Computed values

Q: What does vdW-DF-cx give for GeSi6C7 in No. 160 (under 1.5 GPa)?
A: The electronic density of states near the Fermi level (within about 0.4 eV) is 0.203 states/eV per atom.

Q: What does PBE+D3(BJ) give for HfTi4S3Se7 in P3m1 (+2.4% biaxial strain in the (0001) plane, other dimensions held)?
A: The electronic density of states near the Fermi level (within about 0.4 eV) is 0.267 states/eV per atom, the strain energy per atom is 9.232 meV/atom and the half-trace of the in-plane stress tensor (compression negative) is 3.293 GPa.